First-principles data

| Crystal | Symmetry | System | Functional | Result |
|---|---|---|---|---|
| orthorhombic Sn₂Si₃CGe₄ | Imm2 | - | DFT (PBE) | lattice constant a 3.909 Å; lattice constant b 3.973 Å; lattice constant c 28.34 Å |
| rhombohedral Pb₅SSe₂Te₂ | R3m | (010) face, 6.6 Å film | DFT (PBEsol) | electron affinity 4.07 eV |